Simulation summary

Formula  Space group  Theory  Crystal density [g/cm3]  Energy above the convex hull of competing phases [meV per atom]
V₂Au₂F₁₅  No. 2  r2SCAN+U  4.67  44